Cu1 Ga2 Pd1 Sc4 (space group R-3m) by r2SCAN → interband imaginary permittivity ε″ at 0.5 eV 71, interband imaginary permittivity ε″ at 0.75 eV 23, interband imaginary permittivity ε″ at 1 eV 12, interband imaginary permittivity ε″ at 1.25 eV 12, interband imaginary permittivity ε″ at 1.5 eV 13, interband imaginary permittivity ε″ at 2 eV 13
O4 Ti1 V2 (space group Fd-3m) by r²SCAN+U → shear modulus 67.7 GPa, modulus of elasticity in tension 181 GPa, Poisson's ratio (μ) 0.33, crystal density 4.59 g/cm³, bulk modulus under hydrostatic loading 181 GPa, A^U 0.01
Fr2KAmCl6 (space group Fm-3m) by r²SCAN+rVV10 → energy above the ground-state hull 12 meV per atom, crystal density 4.40 g/cm³, formation energy with SOC -2.377 eV atom⁻¹
Au2 Mg1 Pd1 (space group I-4m2) by r2SCAN → N_4d(E_F) of Pd in states/(eV·Pd atom) 0.15, N_5d(E_F) of Au in states/(eV·Au atom) 0.052